First-principles data

We ran r2SCAN on monoclinic MnBeTe2 in #8 (remark: not the ground state; doubtful: the cell and its end members may not have kept one structure) and found that its mixing energy relative to BeTe and MnTe in the F-43m structure is 27.37 meV per atom.